amorphous In-Zn oxide (In:Zn = 1:1), Zn atom (bonded to 4 O and 1 H; to 5 O without the defect; 2.21 Å from the defect) at an O vacancy holding two H (charge 0; as two H on metals; the missing O was bonded to 2 In and 2 Zn; nearest metals Zn at 2.0 Å, In at 2.1 Å, Zn at 2.5 Å, In at 2.7 Å and In at 3.4 Å) by LAK on r2SCAN geometries (remark: such values missed their lab check; a learned potential made the glass; the structure isn't a minimum in HSE06) → ⁶⁷Zn quadrupole coupling C_Q (eQV_zz/h) 21.3 MHz
amorphous InGaZnO_x (In/Ga/Zn molar ratio 3/2/1), Zn atom (neighbours O at 1.95, 1.98, 2.16 and 2.28 Å; H at 1.77 Å; nearest metal In at 3.10 Å; 1.77 Å from the defect) at interstitial H (charge -1; as H on metal; nearest metals Zn at 1.8 Å, In at 1.8 Å, In at 2.7 Å, Zn at 3.3 Å and Zn at 3.3 Å) by LAK on r2SCAN geometries (remark: such values missed their lab check; a learned potential made the glass; usually not the lowest form at this charge) → ⁶⁷Zn quadrupole coupling C_Q (eQV_zz/h) -25.8 MHz, η (EFG) 0.54
amorphous InGaZnO_x (In/Ga/Zn molar ratio 4/2/3), Zn atom (bonded to 3 O; to 5 O without the defect; 1.95 Å from the defect) at an O vacancy holding one H (charge -1; as H on metal; the missing O was bonded to 1 In, 1 Ga and 2 Zn; nearest metals Ga at 1.7 Å, Zn at 1.9 Å, Zn at 1.9 Å, In at 2.6 Å and Ga at 3.2 Å) by HSE06 on r2SCAN geometries (remark: such values missed their lab check; a learned potential made the glass; metals trap two of the electrons, and in HSE06 such forms are almost never as stable as charge +1) → ⁶⁷Zn quadrupole coupling C_Q (eQV_zz/h) 17.4 MHz
amorphous In-Zn oxide (In:Zn = 5:1), Zn atom (bonded to 4 O; to 5 O without the defect; 2.22 Å from the defect) at an O vacancy (charge 0; the missing O was bonded to 2 In and 1 Zn; nearest metals In at 1.2 Å, In at 2.1 Å, Zn at 2.2 Å, Zn at 3.1 Å and In at 3.4 Å) by LAK on r2SCAN geometries (remark: such values missed their lab check; a learned potential made the glass) → ⁶⁷Zn quadrupole coupling C_Q (eQV_zz/h) 31.3 MHz
amorphous In-Zn oxide (In:Zn = 2:1), Zn atom (bonded to 5 O at 1.98 to 2.12 Å), defect-free, quenched sample 5 by LAK on r2SCAN geometries (remark: such values missed their lab check; a learned potential made the glass) → ⁶⁷Zn quadrupole coupling C_Q (eQV_zz/h) 8.3 MHz
amorphous InGaZnO_x (In/Ga/Zn molar ratio 10/1/1), Zn atom (bonded to 5 O; 3.71 Å from the defect) at an O vacancy (charge +2; the missing O was bonded to 3 In and 1 Ga; nearest metals Ga at 2.0 Å, In at 2.3 Å, In at 2.4 Å, In at 2.9 Å and In at 3.5 Å) by r2SCAN meta-GGA (remark: such values missed their lab check; a learned potential made the glass; includes a lasting rearrangement of the glass) → ⁶⁷Zn quadrupole coupling C_Q (eQV_zz/h) 13.8 MHz, η (EFG) 0.19
amorphous InGaZnO_x (In/Ga/Zn molar ratio 1/3/2), Zn atom (bonded to 4 O and 1 H; to 5 O without the defect; 2.11 Å from the defect) at an O vacancy with one H 2.5 Å away (charge -1; as H on metal; the missing O was bonded to 2 In, 1 Ga and 1 Zn; the metals nearest to the vacant site are In at 1.8 Å, In at 1.9 Å, Ga at 2.3 Å, Zn at 2.5 Å and Zn at 3.7 Å) by LAK on r2SCAN geometries (remark: such values missed their lab check; a learned potential made the glass; metals trap two of the electrons, and in HSE06 such forms are almost never as stable as charge +1) → ⁶⁷Zn quadrupole coupling C_Q (eQV_zz/h) 11.9 MHz
amorphous In-Zn oxide (In:Zn = 1:2), Zn atom (bonded to 4 O at 1.92 to 2.04 Å) (the lower in coupling of 2 such), defect-free, quenched sample 7 by r2SCAN with semicore states (remark: such values missed their lab check; a learned potential made the glass) → ⁶⁷Zn quadrupole coupling C_Q (eQV_zz/h) 10.3 MHz
amorphous In-Ga-Zn oxide (In:Ga:Zn = 2:1:3), Zn atom (bonded to 4 O; 3.24 Å from the defect) at interstitial H (charge -1; as a hydroxyl; nearest metals Zn at 2.4 Å, Ga at 2.4 Å, Zn at 2.4 Å, Zn at 2.7 Å and Ga at 3.1 Å) by LAK on r2SCAN geometries (remark: such values missed their lab check; a learned potential made the glass; it may ionize in a larger cell; metals trap two of the electrons, and in HSE06 such forms are almost never as stable as charge +1; the sign means little, as η is near 1) → ⁶⁷Zn quadrupole coupling C_Q (eQV_zz/h) -16.9 MHz
amorphous In-Zn oxide (In:Zn = 1:3), Zn atom (bonded to 3 O; to 4 O without the defect; 1.78 Å from the defect) at an O vacancy (charge 0; the missing O was bonded to 1 In and 3 Zn; nearest metals Zn at 1.6 Å, Zn at 1.8 Å, Zn at 1.8 Å, In at 2.6 Å and Zn at 3.1 Å) by LAK on r2SCAN geometries (remark: such values missed their lab check; a learned potential made the glass) → ⁶⁷Zn quadrupole coupling C_Q (eQV_zz/h) 21.3 MHz
amorphous Ga-Zn mixed oxide with a molar Ga-to-Zn ratio of 1:2, Zn atom (with a share of the trapped electrons; neighbours O at 1.93, 2.02 and 2.17 Å; nearest metal Zn at 2.43 Å; 1.61 Å from the defect) at an O vacancy with one H 2.6 Å away (charge -1; as H on metal; the missing O was bonded to 4 Zn; the metals nearest to the vacant site are Zn at 1.5 Å, Zn at 1.6 Å, Zn at 1.8 Å, Zn at 2.1 Å and Zn at 3.5 Å) by r2SCAN meta-GGA (remark: such values missed their lab check; a learned potential made the glass; metals trap two of the electrons, and in HSE06 such forms are almost never as stable as charge +1) → ⁶⁷Zn quadrupole coupling C_Q (eQV_zz/h) 27.8 MHz, η (EFG) 0.54
amorphous InGaZnO_x (In/Ga/Zn molar ratio 1/3/6), Zn atom (bonded to 4 O; 2.40 Å from the defect) at interstitial H (charge -1; as H on metal; nearest metals Zn at 1.7 Å, Zn at 1.8 Å, Zn at 1.9 Å, Zn at 2.4 Å and Ga at 3.1 Å) by LAK on r2SCAN geometries (remark: such values missed their lab check; a learned potential made the glass; usually not the lowest form at this charge; includes a lasting rearrangement of the glass) → ⁶⁷Zn quadrupole coupling C_Q (eQV_zz/h) 19.0 MHz
amorphous In-Zn mixed oxide with a molar In-to-Zn ratio of 1:5, Zn atom (bonded to 4 O; 3.53 Å from the defect) at interstitial H (charge -1; as a hydroxyl; nearest metals Zn at 2.3 Å, Zn at 2.3 Å, Zn at 2.5 Å, Zn at 2.5 Å and In at 2.6 Å) by HSE06 on r2SCAN geometries (remark: such values missed their lab check; a learned potential made the glass; it may ionize in a larger cell; metals trap two of the electrons, and in HSE06 such forms are almost never as stable as charge +1) → ⁶⁷Zn quadrupole coupling C_Q (eQV_zz/h) 33.4 MHz
amorphous Ga-Zn mixed oxide with a molar Ga-to-Zn ratio of 1:5, Zn atom (bonded to 4 O at 1.96 to 2.02 Å), pristine, quenched model 7 by r2SCAN with semicore states (remark: such values missed their lab check; a learned potential made the glass) → ⁶⁷Zn quadrupole coupling C_Q (eQV_zz/h) 29.9 MHz
amorphous Ga-Zn mixed oxide with a molar Ga-to-Zn ratio of 2:1, Zn atom (bonded to 4 O at 1.88 to 2.37 Å), pristine, quenched model 5 by LAK on r2SCAN geometries (remark: such values missed their lab check; a learned potential made the glass) → ⁶⁷Zn quadrupole coupling C_Q (eQV_zz/h) 39.5 MHz
amorphous InGaZnO_x (In/Ga/Zn molar ratio 1/1/4), Zn atom (bonded to 4 O; to 5 O without the defect; 2.33 Å from the defect) at interstitial H (charge +1; as a hydroxyl; nearest metals Zn at 2.3 Å, Ga at 2.4 Å, Zn at 2.5 Å, Ga at 2.6 Å and Zn at 3.1 Å) by HSE06 on r2SCAN geometries (remark: such values missed their lab check; a learned potential made the glass; includes a lasting rearrangement of the glass; the sign means little, as η is near 1) → ⁶⁷Zn quadrupole coupling C_Q (eQV_zz/h) -10.0 MHz
amorphous Ga-Zn oxide (Ga:Zn = 5:1), Zn atom (bonded to 5 O; 3.37 Å from the defect) at interstitial H (charge -1; as H on metal; nearest metals Ga at 1.6 Å, Ga at 2.7 Å, Ga at 3.2 Å, Ga at 3.2 Å and Zn at 3.4 Å) by HSE06 on r2SCAN geometries (remark: such values missed their lab check; a learned potential made the glass; usually not the lowest form at this charge; includes a lasting rearrangement of the glass) → ⁶⁷Zn quadrupole coupling C_Q (eQV_zz/h) 19.7 MHz
glassy InGaZnO4, Zn atom (with a share of the trapped electrons; neighbours O at 2.00, 2.11 and 2.12 Å; nearest metal Zn at 2.53 Å; 1.54 Å from the defect) at an O vacancy with one H 3.5 Å away (charge -1; as H on metal; the missing O was bonded to 3 In and 1 Zn; the metals nearest to the vacant site are Zn at 1.5 Å, Zn at 1.7 Å, Zn at 1.8 Å, Zn at 2.4 Å and Zn at 3.2 Å) by r2SCAN meta-GGA (remark: such values missed their lab check; a learned potential made the glass; metals trap two of the electrons, and in HSE06 such forms are almost never as stable as charge +1; includes a lasting rearrangement of the glass) → ⁶⁷Zn quadrupole coupling C_Q (eQV_zz/h) -13.9 MHz, η (EFG) 0.54
amorphous InGaZnO_x (In/Ga/Zn molar ratio 5/1/6), Zn atom (bonded to 6 O at 2.01 to 2.44 Å), pristine, quenched model 7 by r2SCAN with semicore states (remark: such values missed their lab check; a learned potential made the glass) → ⁶⁷Zn quadrupole coupling C_Q (eQV_zz/h) -20.7 MHz
amorphous InGaZnO_x (In/Ga/Zn molar ratio 3/1/2), Zn atom (bonded to 4 O; 2.89 Å from the defect) at an O vacancy with one H 2.8 Å away (charge -1; as H on metal; the missing O was bonded to 1 In, 1 Ga and 2 Zn; the metals nearest to the vacant site are Ga at 1.5 Å, In at 1.8 Å, Zn at 2.7 Å, Zn at 2.9 Å and Zn at 3.0 Å) by HSE06 on r2SCAN geometries (remark: such values missed their lab check; a learned potential made the glass; it may ionize in a larger cell; metals trap two of the electrons, and in HSE06 such forms are almost never as stable as charge +1; the sign means little, as η is near 1) → ⁶⁷Zn quadrupole coupling C_Q (eQV_zz/h) -13.4 MHz
amorphous Ga-Zn mixed oxide with a molar Ga-to-Zn ratio of 1:1, Zn atom (neighbours O at 1.96, 2.01, 2.02 and 2.03 Å; nearest metal Zn at 2.80 Å; 1.61 Å from the defect) at an O vacancy (charge +2; the missing O was bonded to 2 Ga and 1 Zn; nearest metals Zn at 1.6 Å, Ga at 2.2 Å, Ga at 2.6 Å, Zn at 3.2 Å and Ga at 3.3 Å) by r2SCAN meta-GGA (remark: such values missed their lab check; a learned potential made the glass; includes a lasting rearrangement of the glass) → ⁶⁷Zn quadrupole coupling C_Q (eQV_zz/h) -16.4 MHz, η (EFG) 0.55
amorphous InGaZnO_x (In/Ga/Zn molar ratio 3/1/1), Zn atom (bonded to 4 O at 1.93 to 2.08 Å), pristine, quenched model 7 by r2SCAN with semicore states (remark: such values missed their lab check; a learned potential made the glass; the sign means little, as η is near 1) → ⁶⁷Zn quadrupole coupling C_Q (eQV_zz/h) 14.5 MHz
amorphous InGaZnO_x (In/Ga/Zn molar ratio 2/1/1), Zn atom (bonded to 4 O; to 5 O without the defect; 1.88 Å from the defect) at an O vacancy (charge +2; the missing O was bonded to 2 Ga and 1 Zn; nearest metals Ga at 1.8 Å, Zn at 1.9 Å, Ga at 2.7 Å, Ga at 2.7 Å and Ga at 3.4 Å) by LAK on r2SCAN geometries (remark: such values missed their lab check; a learned potential made the glass; the sign means little, as η is near 1) → ⁶⁷Zn quadrupole coupling C_Q (eQV_zz/h) 43.0 MHz
amorphous InGaZnO_x (In/Ga/Zn molar ratio 5/1/3), Zn atom (bonded to 5 O; 3.98 Å from the defect) at an O vacancy (charge 0; the missing O was bonded to 2 In and 2 Zn; nearest metals Zn at 1.5 Å, In at 1.9 Å, In at 2.0 Å, Zn at 2.9 Å and Zn at 3.5 Å) by HSE06 on r2SCAN geometries (remark: such values missed their lab check; a learned potential made the glass; the structure isn't a minimum in HSE06) → ⁶⁷Zn quadrupole coupling C_Q (eQV_zz/h) -16.9 MHz